## La6SbAs3Se2 in C2/m
r2SCAN+rVV10 results
lightness in the CIE L*a*b* color space: 62
a* value: -2
yellowness (b*): 0.00
colour coordinate C* (CIELAB): 2

## ordered NiGa<sub>0.25</sub>Al<sub>0.75</sub> in #146
DFT-r2SCAN results
formation energy from the elements: -0.58 eV atom⁻¹

## BaMgZnGa<sub>2</sub> in #119
DFT-r2SCAN results
shear modulus G: 33.4 GPa
elastic modulus: 80.8 GPa
ν: 0.21
volumetric mass density: 5.14 g/cm3
modulus of hydrostatic compression: 46.6 GPa
universal elastic anisotropy index: 0.20

## MgTiPd2Bi2 in I-42d
DFT-r2SCAN results
energy offset between the first and second valence bands: 0.05 eV

## RbLaTeBr<sub>2</sub> in #63
r2SCAN+rVV10 results
distance between the nearest lanthanum and bromine atoms: 2.91 Å
distance between the nearest lanthanum and tellurium atoms: 3.24 Å
distance between the nearest rubidium and bromine atoms: 3.40 Å

## Ca<sub>4</sub>AlSn<sub>3</sub> in #140
DFT-r2SCAN results
mean atoms-in-molecules (AIM) basin volume for Ca: 15.9 Å^3
mean atoms-in-molecules (AIM) basin volume for Al: 20.0 Å^3
mean atoms-in-molecules (AIM) basin volume for Sn: 46.1 Å^3

## MgTiPd in P4/nmm
DFT-r2SCAN results
worst-axis ρ<sub>0λ</sub>: 17.7 ×10⁻¹⁶ Ω m²

## BaCu<sub>2</sub>P<sub>2</sub>Se<sub>6</sub> in #2
r2SCAN+rVV10 results
electron effective mass for density of states calculations: 1.1 m₀
electron effective density of states (Nc) at 300 K: 2.8e+19 per cm³
energy separation between the two lowest conduction bands: 0.61 eV
valence-band hole effective mass: 2.0 m₀
effective hole mass for density of states calculations: 3.9 m₀
300 K effective density of valence-band states N<sub>V</sub>: 1.9e+20 per cm³

## La<sub>5</sub>AgTi<sub>2</sub>O<sub>7</sub>S<sub>5</sub> in #62
DFT-r2SCAN results
Ti 3d orbital occupancy per atom: 2.0
mean energy of the filled titanium 3d states measured from the valence band edge: -4.08 eV
O 2p orbital occupancy per atom: 4.8
mean energy of the filled oxygen 2p states measured from the valence band edge: -3.44 eV
S 3p orbital occupancy per atom: 4.7
mean energy of the filled sulfur 3p states measured from the valence band edge: -1.74 eV

## ZrTa<sub>4</sub> in #87
DFT-r2SCAN results
remark: metallic, and in good metals electrons carry most of the heat
Pugh's ratio B/G: 3.24
speed of longitudinal sound waves: 4.07 km s⁻¹
transverse acoustic velocity: 1.90 km s⁻¹
average elastic wave velocity v<sub>m</sub>: 2.14 km s⁻¹
θ<sub>Debye</sub>: 239 K
glass limit of κ<sub>lat</sub>: 0.62 W/m·K

## CsKSn<sub>2</sub>O<sub>3</sub> in #166
r2SCAN+rVV10 results
volume per atom: 23.6 A^3/atom

## Zn<sub>3</sub>MnSe<sub>4</sub> in #215
DFT-r2SCAN results
volume per atom: 23.4 A^3/atom

## LaMnN3 in P-1
DFT-r2SCAN results
mean atoms-in-molecules (AIM) basin volume for La: 19.4 Å^3
mean atoms-in-molecules (AIM) basin volume for Mn: 10.3 Å^3
mean atoms-in-molecules (AIM) basin volume for N: 12.7 Å^3

## YCo<sub>3</sub>Cu<sub>2</sub> in #191
DFT-r2SCAN results
volume per atom: 14.1 A^3/atom

## C<sub>4</sub>H<sub>12</sub>FNO<sub>4</sub>Os in #39, 189Os Mössbauer spectrum
r2SCAN+rVV10 results
Os Mössbauer isomer shift with respect to the ¹⁸⁹Ir source: -3.40 mm/s

## Rb<sub>3</sub>CePm<sub>2</sub>S<sub>6</sub> in #12
r2SCAN+rVV10 shifted to the HSE06 gap results
RI (λ = 589 nm, ⊥ ab plane): 1.99
refractive index n along [010] at λ = 589 nm: 2.09
real part of the refractive index for E ∥ a at 589 nm: 2.09

## K<sub>2</sub>AgCeBr<sub>6</sub> in #14
r2SCAN+U results
electric field gradient V<sub>zz</sub> at K: -0.66 ×10²¹ V/m²
η<sub>Q</sub>(K): 0.52
absolute value of the nuclear quadrupole coupling constant of potassium: 0.965 MHz
highest zero-field quadrupole resonance frequency of the K nuclei: 0.504 MHz
electric field gradient V<sub>zz</sub> at Ag: 1.22 ×10²¹ V/m²
η<sub>Q</sub>(Ag): 0.96

## 57R-SiC
DFT-r2SCAN results
elastic constant C<sub>11</sub>: 523 GPa
elastic constant C<sub>12</sub>: 110 GPa
elastic constant C<sub>13</sub>: 51.7 GPa
elastic constant C<sub>33</sub>: 575 GPa
elastic constant C<sub>44</sub>: 175 GPa
elastic constant C<sub>14</sub>: 2.8 GPa

## Li<sub>4</sub>FeSiO<sub>6</sub> in #5
r2SCAN+U results
electron effective mass along b: 8.1 m₀
m<sub>e</sub>* (10° from [101]): 11 m₀
m<sub>e</sub>* (9° from [10−1]): 14 m₀

## Cs2FeSe2 in Ibam
r2SCAN+rVV10 results
electron effective mass m*: 2.30 m₀

## Po in R-3m
r2SCAN+rVV10 results
interband contribution to ε<sub>2</sub> at 3 eV: 0.04
interband contribution to ε<sub>2</sub> at 5 eV: 0.04

## LiBSe<sub>3</sub> in #2
DFT-r2SCAN results
volume per atom: 23.5 A^3/atom

## Mg<sub>2</sub>Pd<sub>3</sub>Sn in #166
DFT-r2SCAN results
formation energy from the elements: -0.55 eV atom⁻¹

## C<sub>10</sub>H<sub>22</sub>N<sub>2</sub>O in #15
r2SCAN+rVV10 shifted to the HSE06 gap results
energy at which direct absorption first reaches 1 per micrometre: 6.65 eV
computed optical absorption onset relative to E<sub>g</sub>: 0.33 eV
energy at which direct absorption first reaches 10 per micrometre: 6.88 eV
α<sub>direct</sub> at λ = 589 nm: 0.00 per μm
theoretical maximum power conversion efficiency of a 0.5 μm thick solar cell from direct absorption: 0.0 %